First-principles data

K6PuO6 (R-3) | r²SCAN+U | mean K Bader volume: 20.0 Å3 | mean Pu Bader volume: 14.3 Å3 | mean O Bader volume: 17.3 Å3
Zr3Zn4 (I4/mmm) | r2SCAN meta-GGA | mean Zr Bader volume: 18.6 Å3 | mean Zn Bader volume: 17.2 Å3
La2Pd12Si7 (P-3) | r2SCAN meta-GGA | mean La Bader volume: 20.0 Å3 | mean Pd Bader volume: 17.5 Å3 | mean Si Bader volume: 12.8 Å3
SrAgZnGe2 (I-4m2) | r2SCAN meta-GGA | mean Sr Bader volume: 18.9 Å3 | mean Ag Bader volume: 21.4 Å3 | mean Zn Bader volume: 16.8 Å3 | mean Ge Bader volume: 23.6 Å3
KAgCeBr6 (P-31c) | r²SCAN+rVV10 | mean K Bader volume: 21.7 Å3 | mean Ag Bader volume: 19.8 Å3 | mean Ce Bader volume: 18.9 Å3 | mean Br Bader volume: 40.9 Å3
Y8GaTe4Se3 (R-3m) | r²SCAN+rVV10 | mean Y Bader volume: 16.8 Å3 | mean Ga Bader volume: 34.6 Å3 | mean Te Bader volume: 40.1 Å3 | mean Se Bader volume: 32.3 Å3
Li3Cr2PaSe6 (C2/m) | r2SCAN meta-GGA | mean Li Bader volume: 3.9 Å3 | mean Cr Bader volume: 12.0 Å3 | mean Pa Bader volume: 19.8 Å3 | mean Se Bader volume: 31.9 Å3
Cs2Mg3S4 (Ibam) | r²SCAN+rVV10 | mean Cs Bader volume: 36.5 Å3 | mean Mg Bader volume: 6.2 Å3 | mean S Bader volume: 39.1 Å3
NbW2Mo (F-43m) | r2SCAN meta-GGA | mean Nb Bader volume: 13.7 Å3 | mean W Bader volume: 17.7 Å3 | mean Mo Bader volume: 15.9 Å3
C9H10ClNO2 (P-1) | r²SCAN+rVV10 | mean C Bader volume: 9.8 Å3 | mean H Bader volume: 4.5 Å3 | mean O Bader volume: 18.5 Å3 | mean N Bader volume: 13.2 Å3 | mean Cl Bader volume: 33.1 Å3
Y2AgAl (P4/mmm) | r2SCAN meta-GGA | mean Y Bader volume: 17.5 Å3 | mean Ag Bader volume: 29.4 Å3 | mean Al Bader volume: 30.7 Å3
CeMn2SnO6 (R3) | r²SCAN+U | mean Ce Bader volume: 15.7 Å3 | mean Mn Bader volume: 10.5 Å3 | mean Sn Bader volume: 10.2 Å3 | mean O Bader volume: 13.6 Å3
RbZnNpTe3 (Cmcm) | r²SCAN+rVV10 | mean Rb Bader volume: 29.3 Å3 | mean Zn Bader volume: 16.8 Å3 | mean Np Bader volume: 23.3 Å3 | mean Te Bader volume: 47.0 Å3
Y2NS (R3m) | r2SCAN meta-GGA | mean Y Bader volume: 14.9 Å3 | mean N Bader volume: 17.0 Å3 | mean S Bader volume: 25.3 Å3
CsZnGaAs2 (C2/m) | r²SCAN+rVV10 | mean Cs Bader volume: 38.9 Å3 | mean Zn Bader volume: 15.0 Å3 | mean Ga Bader volume: 17.2 Å3 | mean As Bader volume: 32.9 Å3
GdAgS2 (P41212) | r2SCAN meta-GGA | mean Ag Bader volume: 21.5 Å3 | mean Gd Bader volume: 16.7 Å3 | mean S Bader volume: 27.5 Å3